DFT results

formula  symmetry  method  result
Zr2FeCu  P4/mmm  DFT-r2SCAN  average Bader volume per Zr atom 15.2 Å³; average Bader volume per Fe atom 18.5 Å³; average Bader volume per Cu atom 19.0 Å³
monoclinic Ca2Ni3Ge2  C2/m  DFT-r2SCAN  mean net atomic charge of Ca from Bader analysis 1.35 e; mean net atomic charge of Ni from Bader analysis -0.48 e; mean net atomic charge of Ge from Bader analysis -0.64 e
cubic CsC10  Im-3  DFT-r2SCAN  formation enthalpy 0.18 eV atom⁻¹
La2RhAgAu  P21/m  DFT-r2SCAN  ħω_p 2.90 eV; root-mean-square Fermi velocity 3.29 ×10⁵ m/s; ρ0 × λ 20.5 ×10⁻¹⁶ Ω m²; ħω_p,min 2.58 eV; max. plasma freq. 3.10 eV; ρλ product along the best axis 18.6 ×10⁻¹⁶ Ω m²